Ta3Nb4N7 [C2/m]; PBEsol; lattice constant a: 13.39 Å; lattice constant b: 3.091 Å; lattice constant c: 7.677 Å; density: 11.42 g/cm³; mean distance to the nearest neighbour: 2.164 Å; β of the conventional cell: 112.1 °
C$_2$K$_2$Pd [No. 164], -1.5% biaxial strain in the (10-10) plane; r2SCAN (remark: doubtful); hole mass (harmonic mean over directions): 0.695 m_e
molybdenum ditelluride (MoTe$_2$) [No. 11], +3% biaxial strain in the (001) plane; PBE+D3(BJ); density of states within about 0.4 eV of the Fermi level: 0.401 states/eV per atom; energy relative to the unstrained cell: 20.47 meV/atom; mean in-plane stress, positive in tension: 4.453 GPa
GaIn$_5$Se$_6$, two-dimensional structure, -0.75% biaxial strain in its plane; PBEsol; hole mass (harmonic mean over directions): 3.157 m_e; energy relative to the unstrained cell: 0.957 meV/atom; mean in-plane stress, positive in tension: -0.567 N/m
cubic perovskite F$_3$FeRb; PET-OMat-S+D3(BJ) (machine-learned potential) (remark: not the ground state); volume: 15.0 Å³/atom
Br$_6$K$_2$ScTl [No. 225]; HSE06; calculated smallest direct gap: 3.833 eV
HfO$_6$Sr$_2$Ti [No. 123]; PBEsol; mean electron effective mass: 0.61 m_e
YInAlN3 [P3m1]; optB88-vdW; bulk modulus: 174 GPa